Calculated properties

[r2SCAN with a full core hole] amorphous InGaZnO4 of low density (5.53 g/cm³), O atom (neighbours Zn at 1.82 Å (which has 3 O), Zn at 1.90 Å (4 O), In at 2.14 Å (5 O)), defect-free, quenched sample 2, 1 eV broadening, energy scale calibrated to ZnO's measured peak (remark: not checked against measurements; a learned potential made the glass): O K-edge XAS peak cross-section (1st of 3 peaks) = 1.21 Mb, O K-edge XAS intensity at the top of peak 2 of 3 (as a cross section) = 0.69 Mb, peak absorption cross section σ_peak at the oxygen K edge (3rd peak out of 3) = 0.63 Mb